PET-OMAD-S (machine-learned potential) gives WVTaN3 (Amm2, no. 38) (at 6 GPa) a mean atomic volume of 10 Å³/atom.
DFT (PBEsol) gives zinc-blende SiGe a mean atomic volume of 21 Å³/atom.